Simulation summary

Compound  Space group  Case  experiment  Theory  Remark  Result
Rb4Hf3S14  C2/c, no. 15  -  -  HSE06, with r2SCAN's spin-orbit correction  -  computed band gap in the photodiode 2.85 eV
MgCd2O3  Cmc21  -  -  derived from HSE06 and from r2SCAN's bands fitted to HSE06's (with spin-orbit coupling)  -  computed band gap with spin-orbit coupling 2.25 eV
(11-22)-oriented Ta2Be3Zn surface  P6_3/mmc, no. 194  -  -  r2SCAN+rVV10  -  surface energy 3.0 J/m²
ZrGe2O6  P-31m  -  -  DFT-r2SCAN  -  energy of formation -2.4 eV per atom
Y2B3  Cmcm, no. 63  -  -  DFT-r2SCAN  -  root-mean-square Fermi velocity 4.54 10⁵ m/s; plasma frequency along a 2.86 eV; plasma frequency along b 2.25 eV; plasma frequency along c 4.58 eV
Mg2GaSbO6  R3  -  -  an optimally tuned hybrid (PBE-based)  -  tuned share of exact exchange at short range 28.2 %; spread of the Wannier function that it's tuned on 0.90 Å²
Cu2HgSiSe2S2  C2, no. 5  -  -  AMSET without the carriers' screening of phonons (r2SCAN's bands fitted to HSE06's, with spin-orbit coupling)  -  mobility of electrons at 600 K by AMSET 109 cm²/(V s); peak power factor with electrons at 600 K by AMSET 5.0 μW/(cm K²); Seebeck coefficient with 10¹⁹ electrons per cm³ at 600 K by AMSET -183 μV/K; peak figure of merit with electrons at 600 K for an assumed lattice 0.25; mobility of electrons at 600 K by AMSET along the second-best axis 119 cm²/(V s); rate at which polar phonons scatter electrons in the pure crystal at 600 K 78.0 per ps
W2Fe3P  P63/mmc  -  -  Meep, on r2SCAN  -  wire grid's extinction ratio at 365 nm 38.8 dB; wire grid's transmittance at 365 nm 64 %
CaIn  I4/mmm  -  -  DFT-r2SCAN  -  phonon-limited resistivity at 300 K along the best direction in r2SCAN 14.18 μΩ cm; ratio of the highest to the lowest resistivity by direction in r2SCAN 2.90; phonon-limited resistivity at 77 K by Ziman's formula in r2SCAN 5.07 μΩ cm; rise of the phonon-limited resistivity with temperature at 300 K in r2SCAN 0.347 % per K; Drude lifetime of the electrons at 300 K in r2SCAN 11.6 fs; plasma energy in r2SCAN 4.09 eV
alpha-Ta5Si3  -  -  density 13.06 g/cm³ (given as specific gravity)  DFT-r2SCAN  -  density 13.00 g/cm³; energy above competing phases -61 meV/atom; cohesive energy 7.39 eV/atom; states at Fermi level 0.33 per eV per atom
corundum-type In2O3  R-3c  -  -  PBEsol, with HSE06's band energies  -  acoustic phonons' share of the electrons' resistance, to the nearest 5% 0.00 %; momentum relaxation time of electrons 60 fs; electron mobility from full matrix elements, along the best axis 510 cm²/(V s); size of the Seebeck coefficient with 10¹⁸ electrons per cm³, by that model 240 μV/K; electrons' density-of-states mass on HSE06's bands 0.21 mₑ; acoustic phonons' share of the holes' resistance, to the nearest 5% 5 %
Sr6YGa(BO3)6  R-3  -  -  DFT-HSE06  -  energy of formation -2.9 eV per atom
LiPN2  I-42d  -  -  PBEsol, with HSE06's band energies  -  weighted electron mobility, the mobility times the density-of-states mass to the power 3/2 89 cm²/(V s); electron mobility along c, where the crystal is tetragonal, trigonal or hexagonal 320 cm²/(V s)
(100)-oriented Na2MgSnTe4 surface  C2, no. 5  -  -  r2SCAN+rVV10  -  surface energy 0.3 J/m²
In2Sb4Se9  P-3c1, no. 165  -  -  HSE06+D3  -  net moment 0.0 μB per atom
Zr3N2  Immm  -  -  DFT-r2SCAN  -  density 6.84 g/cm³; cohesive energy 6.93 eV/atom; states at Fermi level 0.387 per eV per atom
Pd5Hg2In  I4/mmm, no. 139  -  -  DFT-r2SCAN  -  density 13.00 g/cm³; energy above competing phases 11 meV/atom; cohesive energy 3.33 eV/atom; states at Fermi level 0.34 per eV per atom
Na13Cd2  P-1, no. 2  -  -  r2SCAN+rVV10  -  energy of formation 0.0 eV per atom
Cd4ZnS5  R3m, no. 160  -  -  evGW0  -  computed band gap 2.6 eV
stannite Cu2CdSiTe4  I-42m, no. 121  -  -  r2SCANh  -  net moment 0.0 μB per atom
Ga4GeSb2Se  I-42m, no. 121  -  -  DFT-r2SCAN  -  lattice thermal conductivity along a at 300 K by the Boltzmann equation in r2SCAN 9.15 W/(m K); lattice thermal conductivity along b at 300 K by the Boltzmann equation in r2SCAN 9.15 W/(m K); lattice thermal conductivity along c at 300 K by the Boltzmann equation in r2SCAN 8.30 W/(m K); free path beyond which half of the heat is carried at 300 K by the Boltzmann equation in r2SCAN 90.8 nm; mean lattice thermal conductivity with one isotope of each element at 300 K by the Boltzmann equation in r2SCAN 9.01 W/(m K); share of the heat-carrying phonons' scattering that is by four-phonon collisions at 300 K by the Boltzmann equation in r2SCAN 10.0 %
zinc-blende BeTe  -  -  -  G0W0@r2SCAN (with r2SCAN's spin-orbit coupling added)  -  computed least direct gap by G0W0 with spin-orbit coupling 4.69 eV; computed excess of the least direct gap over the band gap by G0W0 with spin-orbit coupling 1.88 eV
ScVO  P4/nmm, no. 129  -  -  DFT-r2SCAN  -  energy of formation -2.2 eV per atom
RaMn2O(PO4)2  C2, no. 5  -  -  r2SCAN+U  -  free path beyond which half of the heat is carried at 300 K by the Boltzmann equation in r2SCAN+U 14.6 nm; share of the heat-carrying phonons' scattering that is by four-phonon collisions at 300 K by the Boltzmann equation in r2SCAN+U 9.7 %
Cs2GeTe4  Pnma, no. 62  -  -  Boltzmann equation in r2SCAN  -  share of the lattice thermal conductivity that is tunnelling between modes at 300 K by the Boltzmann equation in r2SCAN 26.82 %; ratio of the best direction's lattice thermal conductivity to the worst's at 300 K by the Boltzmann equation in r2SCAN 2.02; lattice thermal conductivity in its worst direction at 300 K by the Boltzmann equation in r2SCAN 0.23 W/(m K); mean width of the phonons, as a share of their frequency, at 300 K by the Boltzmann equation in r2SCAN 3.87 %; mean lattice thermal conductivity in r2SCAN at 300 K 0.338 W/(m K)
Sb4Te3S3  Pmc21  -  -  HSE06+D3  -  volume 26 Å³ per atom
CrP2O7  P2_1, no. 4  -  -  DFT-HSE06  -  computed least direct gap 2.10 eV
CoAl2  Fd-3m  -  -  DFT-r2SCAN  -  density 4.79 g/cm³; energy above competing phases 45 meV/atom; cohesive energy 4.36 eV/atom; states at Fermi level 0.50 per eV per atom
(110)-oriented chalcopyrite CdSiSb2 surface  -  -  -  r2SCAN+rVV10  -  ionization potential 4.9 eV
TlY3O6  R-3, no. 148  -  -  DFT-r2SCAN  -  lattice thermal conductivity along a at 300 K by the Boltzmann equation in r2SCAN 7.26 W/(m K); lattice thermal conductivity along b at 300 K by the Boltzmann equation in r2SCAN 7.26 W/(m K); lattice thermal conductivity along c at 300 K by the Boltzmann equation in r2SCAN 6.65 W/(m K); free path beyond which half of the heat is carried at 300 K by the Boltzmann equation in r2SCAN 95.6 nm; mean lattice thermal conductivity with one isotope of each element at 300 K by the Boltzmann equation in r2SCAN 7.06 W/(m K); share of the heat-carrying phonons' scattering that is by four-phonon collisions at 300 K by the Boltzmann equation in r2SCAN 3.2 %
Bi3TeSe2  P-3m1  -  -  Boltzmann equation in r2SCAN+rVV10  without scattering by electrons; metallic, and in good metals electrons carry most of the heat; the lattice part leaves out scattering by electrons, so may be too high  ratio of the best direction's lattice thermal conductivity to the worst's at 300 K by the Boltzmann equation in r2SCAN 4.82; lattice thermal conductivity in r2SCAN with dispersion forces at 300 K in the worst direction 0.381 W/(m K); mean lattice thermal conductivity at 300 K by the Boltzmann equation in r2SCAN 1.35 W/(m K)
fluoborite (Mg3(BO3)F3)  -  (10-11) facet  -  DFT-r2SCAN  -  surface energy 0.9 J/m²